DFT (PBE) predicts that Sn3SiO8 in Cmmm (at 15 GPa) has a directionally averaged hole effective mass (harmonic mean) of 1.485 mₑ.
BLYP+D3 predicts that MgZn3O4 in Pmm2 (remark: doubtful) has a directionally averaged hole effective mass (harmonic mean) of 0.636 mₑ.
RPBE predicts that Na₆OS₅ in P31m, No. 157 has a directionally averaged hole effective mass (harmonic mean) of 2.374 mₑ.
DFT-LDA predicts that Zr2GeSiO8 in I-4 (remark: doubtful) has a directionally averaged hole effective mass (harmonic mean) of 1.469 mₑ.
DFT (PBEsol) gives AlN ((101̄0) biaxial strain, ε = -1%) a directionally averaged hole effective mass (harmonic mean) of 0.639 mₑ.
GLLB-SC predicts that Y2SiGeO7 in Cm (remark: doubtful) has a directionally averaged hole effective mass (harmonic mean) of 3.363 mₑ.
DFT-LDA predicts that cassiterite (O₂Sn) (at a pressure of 4 GPa) has a directionally averaged hole effective mass (harmonic mean) of 1.351 mₑ.
rev-vdW-DF2 gives WMo3Te8 in Imm2 (+2% biaxial strain in the (010) plane, other dimensions held) a directionally averaged hole effective mass (harmonic mean) of 1.308 mₑ, an energy difference ΔE with respect to the unstrained lattice of 9.257 meV atom⁻¹ and an average of the two in-plane principal stresses (tension taken as positive) of 2.897 GPa.
rev-vdW-DF2 predicts that WMo3O12 in Pm (+3% biaxial strain in the (001) plane) has a directionally averaged hole effective mass (harmonic mean) of 1.973 mₑ, an energy difference ΔE with respect to the unstrained lattice of 15.95 meV atom⁻¹ and an average of the two in-plane principal stresses (tension taken as positive) of 6.365 GPa.
DFT-LDA predicts that MoSSe in P3̄m1, No. 164 has a directionally averaged hole effective mass (harmonic mean) of 0.813 mₑ.
r2SCAN+rVV10 gives brannerite-type CdV2O6 in C2/m a directionally averaged hole effective mass (harmonic mean) of 1.126 mₑ.
r2SCAN+rVV10 gives ordered CdS₀.₆Se₀.₄ in R3m, No. 160 a directionally averaged hole effective mass (harmonic mean) of 0.341 mₑ.
DFT (PBEsol) gives BaPbZr2O6 in Pmm2 (remark: doubtful) a directionally averaged hole effective mass (harmonic mean) of 1.652 mₑ.
DFT (PBE) predicts that BiO₆PbSb in P312, No. 149 has a directionally averaged hole effective mass (harmonic mean) of 0.698 mₑ, a Hill shear modulus of 35.62 GPa, a VRH Young's modulus of 92.68 GPa, a c11 of 170.0 GPa and a c12 of 86.58 GPa.
DFT (PBEsol) predicts that AgK₅S₃ in P6̄2m, No. 189 (in the unit cell of K₅AgSe₃) (remark: doubtful) has a directionally averaged hole effective mass (harmonic mean) of 7.234 mₑ.
DFT-LDA gives a free-standing 2D crystal of Bi₂SnTe₄ a directionally averaged hole effective mass (harmonic mean) of 0.183 mₑ.
DFT (PBEsol) gives O₃SiZn in R32, No. 155 ([112̄0] axis strained uniaxially by +1.5%) a directionally averaged hole effective mass (harmonic mean) of 1.253 mₑ, an energy difference ΔE with respect to the unstrained lattice of 1.175 meV atom⁻¹ and an applied uniaxial stress (σ > 0 for tension) of 3.018 GPa.
r2SCAN meta-GGA gives fluorite HfO₂ (at a pressure of 6 GPa) a directionally averaged hole effective mass (harmonic mean) of 0.707 mₑ.
DFT-LDA predicts that β-Pb3P2O8 in R-3m (+3% biaxial strain in the (11-20) plane) (remark: doubtful) has a directionally averaged hole effective mass (harmonic mean) of 1.704 mₑ.
SCAN predicts that Li2CdSiO4 in C2221 (+1.5% uniaxial strain along [001]) (remark: doubtful) has a directionally averaged hole effective mass (harmonic mean) of 3.073 mₑ.
DFT (PBE) predicts that SrCaTi2O6 in I-42m (-4.5% biaxial strain in the (001) plane, other dimensions held) has a directionally averaged hole effective mass (harmonic mean) of 0.870 mₑ, an energy difference ΔE with respect to the unstrained lattice of 64.63 meV atom⁻¹ and an average of the two in-plane principal stresses (tension taken as positive) of -20.92 GPa.
DFT (PBE) gives pyrochlore Hf₂O₇Y₂ in Fd3̄m, No. 227 ([110] axis strained uniaxially by -1%) (remark: doubtful: the differences between the cells may be largely numerical noise or rounding) a directionally averaged hole effective mass (harmonic mean) of 0.776 mₑ.
vdW-DF-cx predicts that GaO₆SbSr₂ in P4/mcc, No. 124 (remark: doubtful) has a directionally averaged hole effective mass (harmonic mean) of 1.535 mₑ.
r2SCAN meta-GGA predicts that ordered W₀.₇₅Mo₀.₂₅Se₂ in P6̄m2, No. 187 (in the unit cell of W₃MoS₈) has a directionally averaged hole effective mass (harmonic mean) of 0.856 mₑ.